D022 trinickel aluminide | PBEsol | density of states within about 0.2 eV of the Fermi level: 1.236 states/eV per atom | mean Fermi velocity: 1.858 10⁵ m/s | shear modulus (Hill average): 76.85 GPa | Young's modulus (Hill average): 204.5 GPa | elastic constant C11: 275.0 GPa | elastic constant C12: 141.4 GPa; vs measured: Ni3Al (Pm-3m): Young's modulus = 203.1 GPa (polycrystal, 298 K); Ni3Al (γ', Pm-3m): shear modulus = 77 GPa (polycrystalline average)
PdCu (space group R-3m) | mBEEF | density of states within about 0.2 eV of the Fermi level: 0.460 states/eV per atom | mean Fermi velocity: 6.455 10⁵ m/s
ordered IrMoSi1.5Ge0.5 (space group P4mm, no. 99) | BEEF-vdW | density of states within about 0.2 eV of the Fermi level: 0.682 states/eV per atom
rutile tantalum dioxide, -2.4% biaxial strain in the (110) plane | r2SCAN-L | density of states within about 0.2 eV of the Fermi level: 0.341 states/eV per atom | energy relative to the unstrained cell: 31.28 meV/atom | mean in-plane stress, positive in tension: -18.07 GPa
Cu3NiSe2S2 (space group Cmm2, no. 35) | WC | density of states within about 0.2 eV of the Fermi level: 0.771 states/eV per atom
Ba2CuF6 (space group I4/mmm) | r2SCAN | density of states within about 0.2 eV of the Fermi level: 0.055 states/eV per atom | spin polarisation near the Fermi level: -100 % | largest spin moment on one atom: 0.768 μB
Y4Zn2Al (space group R-3m, no. 166), on the lattice of Ca4Zn2Al | r2SCAN+SOC | density of states within about 0.2 eV of the Fermi level: 1.050 states/eV per atom
ordered Ta0.375Nb0.625 (space group R32, no. 155) | r2SCAN | density of states within about 0.2 eV of the Fermi level: 1.120 states/eV per atom
Ca2LaPt2PdGa3 (space group Amm2, no. 38) | HSE12 | density of states within about 0.2 eV of the Fermi level: 0.394 states/eV per atom
Cr2Mn3Al (space group P4/mmm, no. 123), +1.5% biaxial strain in the (100) plane, other dimensions held | PBEsol | density of states within about 0.2 eV of the Fermi level: 0.718 states/eV per atom | energy relative to the unstrained cell: 8.539 meV/atom | mean in-plane stress, positive in tension: 8.235 GPa
AuAgPd2In (space group R3m, no. 160) | HSE06 | density of states within about 0.2 eV of the Fermi level: 0.258 states/eV per atom
Zr2GeBiTe2 (space group P-4m2, no. 115) | MS-PBEl | density of states within about 0.2 eV of the Fermi level: 0.352 states/eV per atom